Within r²SCAN, Hf8Ni4As3P (Cm) (-0.75% (001) biaxial strain) is found to have a longest distance from Ni to its first shell of neighbours of 3.027 Å and a strain normal to the (001) plane of 0.661 %.
Within GGA-PBEsol, TaV7 (I4/mmm) (8 GPa) is found to have a volume of 13.1 Å³ per atom.
Within HSE, CoPtNiGa (P4/nmm) (remark: doubtful: it relaxed to a cell whose proportions differ from the given one's by over 8%) is found to have a density of states within about 0.2 eV of the Fermi level of 0.192 states/eV per atom, a spin polarisation near the Fermi level of 6.62 % and a largest spin moment on one atom of 1.783 μB.
Bi3GaS3Te3 (Pm) (-1.2% (001) biaxial strain) was studied in evGW0@r2SCAN, where its calculated band gap equals 1.17 eV.
Within HSE, AgZnAlSe3 (Cc) is found to have a formation energy of -0.78 eV per atom.
CrRu2Ni9 (P4/mmm) was studied in HSE, where its calculated band gap equals 0.00 eV.
Cs2RuCl2Br4 (I4/mmm) was studied in HSE, where its largest spin moment on one atom equals 1.679 μB.
A two-dimensional crystal of magnesium chloride (MgCl2) was studied in WC, where its electron affinity equals 1.96 eV.
Cu2TeI6 (R-3) was studied in PET-MAD-S 1.6+D3(BJ) (machine-learned potential), where its shear modulus (Hill average) equals 8.11 GPa, its Young's modulus (Hill average) equals 20.79 GPa, its elastic constant C11 equals 35.58 GPa, its elastic constant C12 equals 14.45 GPa, its elastic constant C13 equals 7.81 GPa and its elastic constant C33 equals 20.15 GPa.
Within TASK, Cs2TaOBr5 (I4mm) is found to have a hole mass (harmonic mean over directions) of 1.806 m_e.
Within r²SCAN, rhombohedral Lu6MoO12 (remark: doubtful) is found to have a mean electron effective mass of 2.98 electron masses.
Within GGA-PBEsol, Ge2N2O (Cmc21) (+2% uniaxial strain along [010], other dimensions held) is found to have a static dielectric constant of 7.6.